Calculated properties

Within LDA, Pca2₁ Hf0.5Zr0.5O2 with 6.25% Si on the cation sites ((001) thin film, in-plane biaxial strain -2%, one Hf15Zr15Si2O64 quasirandom supercell, homogeneous ferroelectric switching with the path passing through the tetragonal polymorph) (remark: the same calculation in r2SCAN+rVV10 missed its lab check; real films switch at far lower fields) is found to have a forward intrinsic coercive field (maximum-slope estimate from the switching path) of 15.0 MV/cm and an intrinsic coercive field from max. dE/dP along the path, backward switching of 11.8 MV/cm.
A Ga atom (bonded to 4 O; 3.80 Å from the defect) (the lower in coupling of 2 such) at an O vacancy holding one H (charge -1; as H on metal; the missing O was bonded to 4 Zn; nearest metals Zn at 1.6 Å, Zn at 1.8 Å, Zn at 1.9 Å, Zn at 2.1 Å and Zn at 2.9 Å) in non-crystalline Ga-Zn oxide of metal composition Ga:Zn = 1:2 was studied in HSE06 on r2SCAN geometries (remark: such values missed their lab check; a learned potential made the glass; it may ionize in a larger cell; metals trap two of the electrons, and in HSE06 such forms are almost never as stable as charge +1), where its ⁷¹Ga quadrupole coupling C_Q (eQV_zz/h) equals -11.8 MHz.
Within r2SCAN ΔSCF on r2SCAN+rVV10 geometries, a C atom (in CO; bonded to O, and to Cu of the surface) of reacted Cr(CO)6 (split into C5CrO5 (on Cu) and CO (on Cu)) on pristine Cu(111) (at a coverage of 1.14/nm²) (remark: not checked against measurements; other products may be lower) is found to have a ΔBE(C 1s) vs. C bonded to O and Cr in Cr(CO)6(g), bare-surface work function added of -2.54 eV, an initial-state part of the C 1s shift (relative to C bonded to O and Cr in gaseous Cr(CO)6, after adding the adsorbate-free surface's work function) of 0.35 eV and a final-state (screening) part of the C 1s shift (relative to C bonded to O and Cr in gaseous Cr(CO)6, after adding the adsorbate-free surface's work function) of -2.89 eV.
Within RPBE//r2SCAN+rVV10, the etch step HBr(g) → Br (on 3 Mo) + H (on 3 Mo) (HBr breaking its H-Br bond) on bare Mo(110) (1.12 nm² cell) (remark: not checked against measurements) is found to have a product energy with respect to the separated reactants of -1.98 eV.
Zr_Hf at the 180° domain wall on (010) in polar orthorhombic Hf0.5Zr0.5O2 (space group Pca2_1) (with the tetragonal pattern kept and the polar layers in register, cations ordered in planes that alternate along c, at -2% biaxial strain across the polar axis, charge 0, defect at (0, 0, 0) of the non-polar parent's cell, one defect per 53 Å² of wall, wall moving with oxygen staying in its cation tetrahedron) was studied in HSE06 on r2SCAN+rVV10 geometries (remark: not checked against measurements; corrected for a drift in the clean cell's energy), where its Ea for the wall step through the defect, easier direction equals 0.095 eV, its barrier to the wall stepping through the defect in the less favorable direction equals 0.136 eV, its Ea for domain-wall motion past the defect (overall, easy direction) equals 0.154 eV and its overall migration barrier of the domain wall past the defect in the harder direction equals 0.156 eV.
Within B2GP-PLYP-D3(BJ)//ωB97X-D3(BJ), gaseous InMe2(SiCl3) (name: dimethyl(trichlorosilyl)indium) (remark: not checked against measurements) is found to have a vertical ionization potential of 9.00 eV, an adiabatic ionization energy of 8.12 eV, an EA_v of 0.60 eV, an electron affinity (adiabatic) of 1.25 eV and a vertical detachment energy (VDE) of the anion of 2.09 eV.
Within LDA, GaN with 8.33% cation-site Gd doping in the layered-hexagonal (h-BN-type) phase, layers held planar (film constrained in plane to the (0001) net of the wurtzite phase, equibiaxial strain +3%, alloy modeled by one Ga44Gd4N48 SQS) (remark: not checked against measurements) is found to have a lattice parameter a of 3.305 Å and a unit-cell parameter c of 4.769 Å.
Within rev-vdW-DF2//r2SCAN+rVV10, the reaction MoF6 → MoF5* + F* at a full inhibitor layer of bis(dimethylamino)dimethylsilane (bound by SiMe2(NMe2)2 + H* → SiC4H12N* + C2H7N; 1.8 per nm²) on a-Al2O3 with a surface OH coverage of 7.2 per nm² (1.11 nm² surface unit cell) (remark: not checked against measurements; in the adsorbed product the ligand only bridges to the surface; one patch of a glass that a learned potential made; other bonds change too; the slab has a lower form) is found to have a ΔE_rxn (separated reactants → adsorbed products) of -1.93 eV.
Si(111) with top-site Cl termination (one Cl per top Si atom) and 0.9 F per nm² substituted for Cl (surface unit cell of 1.15 nm²) was studied in r2SCAN+rVV10 (remark: this method missed its lab check on level shifts), where its ΔE_vac vs. the unmodified surface (referenced to the potential deep in the slab) equals 0.07 eV.
N on C's site in C in Fd-3m (in its lowest form at each charge) was studied in DD-r2SCAN, where its (0/+) level relative to the valence band maximum equals 3.49 eV, its pressure coefficient of the (+1/0) transition level relative to the valence band maximum equals 11 meV/GPa and its d[EC − ε(+1/0)]/dP equals -6 meV/GPa. As measured, C (diamond, Fd-3m) has a defect level below the conduction band of 2.2 eV (for N, donor, substitutional, optical ionization energy, approximate, optical absorption).
the gas-phase ligand-exchange TS for InCl3 + SiH2Cl2 → InHCl2 + SiHCl3 (on the singlet surface) was studied in ωB97X-D3(BJ), where its imag. freq. (abs. value) equals 107 cm-1, its length of the additional In-Si bond between the two reactants equals 3.07 Å, its In-Si Mayer bond order (extra bond between the reactants) equals 0.15 and its Σq_Hirshfeld (atoms of reactant 1) equals 0.05 e.
A Ga atom (bonded to 4 O at 1.81 to 1.91 Å) in low-density non-crystalline InGaZnO4 (mass density 5.24 g/cm³) (pristine, quenched model 5) was studied in HSE06 on r2SCAN geometries (remark: such values missed their lab check; a learned potential made the glass), where its ⁷¹Ga quadrupole coupling C_Q (eQV_zz/h) equals 18.9 MHz.
Mg2Tl in P-62m (r2SCAN structure) was studied in r2SCAN + Boltzmann transport with a constant mean free path (remark: not checked against measurements), where its transverse Lorentz-force magnetoresistance Δρ/ρ (mean over three axes, B × MFP = 100 T nm) equals 2.7 %, its transverse Lorentz-force magnetoresistance Δρ/ρ (mean over three axes, B × MFP = 1000 T nm) equals 54 %, its orbital Δρ/ρ (B ∥ I, three-axis average, Bℓ = 100 T nm) equals 0.86 % and its orbital Δρ/ρ (B ∥ I, three-axis average, Bℓ = 1000 T nm) equals 14 %.
a freestanding (101)-oriented rutile TiO2 (P42/mnm) film 6 cation layers thick (clean slab with optimized in-plane lattice vectors, areas as cleaved) was studied in one-shot HSE06 on r2SCAN+rVV10 orbitals and geometries (remark: not checked against measurements; these methods wrongly put other TiO2 phases below rutile), where its total energy referenced to the bulk rutile structure (space group P42/mnm) equals 286.8 meV per cation.
Within r2SCAN, the point defect Ga_Al in B2 nickel monoaluminide in #221 (remark: not checked against measurements) is found to have a principal value of the isotropic elastic dipole tensor, P (positive = expansive) of 0.3 eV.
the dissociation of TaF4Cl⁻ into TaF4 and Cl⁻ in the gas phase was studied in ωB97M-V//ωB97X-D3(BJ) (remark: not checked against measurements), where its 0 K dissociation energy equals 2.23 eV.
wz-GaN with a cation-site Sc concentration of 25% ((0001) layer biaxially strained by +1%, one Ga36Sc12N48 quasirandom cell, no configurational averaging) was studied in HSE06 on r2SCAN+rVV10 geometries (remark: this method missed its lab check), where its theoretical E_gap (counting any defect levels) equals 3.5 eV.
The reaction Li(PMe3)* + F* → Li vacancy + LiF(PMe3)(g) at a top Li atom (originally bonded to 5 F) on LiF(100) (1.18 nm² cell) was studied in HSE06-D3(BJ)//r2SCAN+rVV10 (remark: not checked against measurements), where its E_des(etch product) equals 4.09 eV.
gaseous Ir(SiH3) (name: (silyl)iridium) was studied in ωB97X-D3(BJ), where its Ir–Si distance equals 2.289 Å.
*HCOO → *HCO + *O over Rh(211) was studied in harmonic transition-state theory on optB88-vdW//rev-vdW-DF2 (remark: the same calculation in rev-vdW-DF2 missed its lab check on barriers), where its log10 kf(200 °C) in s⁻¹ equals -2.4, its log10 kf(300 °C) in s⁻¹ equals 0.2, its log10 kf(400 °C) in s⁻¹ equals 2.0 and its log10(k_rev/s⁻¹) at 300 °C, per site at unit coverages equals 4.5.
*CH3N(CH)CH2CN(CH3)CH3 → *CH3N(C)CH2CN(CH3)CH3 + *H over Ni(111) was studied in harmonic transition-state theory on optB88-vdW//rev-vdW-DF2 (remark: the same calculation in rev-vdW-DF2 missed its lab check on barriers), where its log10 kf(200 °C) in s⁻¹ equals 11.0, its log10 kf(300 °C) in s⁻¹ equals 11.5, its log10 kf(400 °C) in s⁻¹ equals 11.9 and its log10(k_rev/s⁻¹) at 300 °C, per site at unit coverages equals 6.2.
Within B2GP-PLYP-D3(BJ)//ωB97X-D3(BJ), ScCl3⁻ formation through loss of neutral AsH3 in DEA to gaseous ScCl3(AsH3) (remark: not checked against measurements) is found to have an Eth (thermochemical, 0 K) of -0.85 eV.
The point defect Gd_Si in β-carborundum (defects of charge -1 at 1 × 10²⁰ cm⁻³, no scattering by free electrons or holes) was studied in r2SCAN + T-matrix and Boltzmann transport (remark: this method missed its lab check on dopants that give free carriers; the defect's scattering is probably a little low), where its LTC at 300 K with the defect modelled solely by changes in interatomic force constants equals 245 W/mK.
The etch step (*Ge)2(*GeH)GeH + HF(g) → (*Ge)(*GeH)GeHF + *GeH (HF breaking the Ge-Ge back bond) on Ge(100)-(2×1):H with one H per dimer atom (1.28 nm² supercell) was studied in HSE06-D3(BJ)//r2SCAN+rVV10 (remark: r2SCAN+rVV10 missed its lab check on barriers), where its energy barrier from the adsorbed reactants to the transition state equals 1.85 eV, its ETS (relative to separated reactants) equals 1.65 eV and its Ea (reverse) equals 1.12 eV.
BH2N(C(CH3)(NCH3))(CH3)* on Co(0001) was studied in detailed balance with unit sticking on optB88-vdW//rev-vdW-DF2 (remark: the same calculation in rev-vdW-DF2 missed its lab check on binding energies), where its log10 of the thermal desorption rate constant k_des in s⁻¹ at 200 °C equals -4.6, its log10 of the thermal desorption rate constant k_des in s⁻¹ at 300 °C equals -0.3 and its log10 of the thermal desorption rate constant k_des in s⁻¹ at 400 °C equals 2.6.
the reaction SiClF3* → SiClF2* + F* on Si-terminated tetragonal MoSi2(112) was studied in harmonic transition-state theory on r2SCAN+rVV10//rev-vdW-DF2 (remark: the same calculation in rev-vdW-DF2 missed its lab check on barriers; only an estimate, as no saddle converged), where its log10 kf(200 °C) in s⁻¹ equals 2.7, its log10 kf(300 °C) in s⁻¹ equals 4.2, its log10 kf(400 °C) in s⁻¹ equals 5.3, its log10(k_rev/s⁻¹) at 300 °C, per site at unit coverages equals -4.9 and its common logarithm of the reaction probability per molecule striking the surface from the gas at 300 °C equals -9.0.
The point defect Sn_Hf in monoclinic hafnium(IV) oxide (charge +1, spin 1/2, about C1 symmetry, nucleus: O with 3 Hf at 2.04 to 2.20 Å, 2.65 Å from the atom with the most spin) was studied in r2SCAN on HSE06 geometries, where its nuclear quadrupole coupling constant of ¹⁷O equals -2.03 MHz and its spin-up minus spin-down electron count in the atom's Voronoi cell equals 0.105 electrons.
a freestanding ZrO2 membrane with (100) faces and 6 cation layers, derived from the monoclinic P21/c polymorph (1 HCl adsorbed on each surface per 28 Å² cell) was studied in r2SCAN+rVV10 (remark: not checked against measurements; sensitive to the arrangement of H; the k-mesh can miss a band edge), where its IP (average of both sides) equals 8.30 eV, its average electron affinity (EA) of the top and bottom surfaces equals 4.44 eV and its theoretical E_gap (counting any surface states) equals 3.9 eV.
Within RPBE//rev-vdW-DF2, the reaction CH3Cl* → CH3* + Cl* on Si-terminated ZrSi2(021) (axes c < a < b) is found to have an activation energy from the adsorbed reactant of 0.46 eV and an ETS − E(gas-phase reactant) of 0.55 eV.
Within PBE0-D3(BJ), the gas-phase reaction SiI4 → SiI2 + I2 (remark: not checked against measurements) is found to have a heat of reaction, ΔH, at 298 K of 285.4 kJ/mol and a molar reaction entropy at 298 K, 1 bar of 179 J/(mol K).
AlHCl2 on the Al/Co-terminated (110) surface of CoAl was studied in r2SCAN+rVV10//rev-vdW-DF2 (remark: the same calculation in rev-vdW-DF2 missed its lab check on binding energies; the slab's lower magnetic state isn't used), where its adsorption Gibbs free energy ΔG_ads(T, p) at T = 200 °C and p = 10 Pa, harmonic approximation equals -1.80 eV, its adsorption Gibbs free energy ΔG_ads(T, p) at T = 300 °C and p = 10 Pa, harmonic approximation equals -1.55 eV and its adsorption Gibbs free energy ΔG_ads(T, p) at T = 400 °C and p = 10 Pa, harmonic approximation equals -1.31 eV.
the second transition state in the aqueous cleavage of the Si-O bond of Si(CH=CH2)(OH)2-OSiH3 (a cluster model of a low-k film or a silane's monolayer) by HF with H3O⁺ (3 further explicit waters, etchant at 1 mol/L, its parts already together, associative path; at this point: H transfer) was studied in ωB97M-V/SMD//B3LYP-D4, where its Wiberg bond order between the central Si and the leaving O equals 0.42, its IAO-derived charge of the silicon center equals 1.82 e and its net atomic charge of the leaving O from IAO population analysis equals -0.90 e.